When FeGe2V2O8 [P21/c, monoclinic] is calculated with DFT-r2SCAN, the magnetic moment per atom is 0.0 μ_B/atom.
When MnRu2Al [I4/mmm, tetragonal] (ε_biax = -3% in the (001) plane, all other strains zero) is calculated with DFT-PBEsol, the magnetic moment per atom is 0.0 μ_B/atom.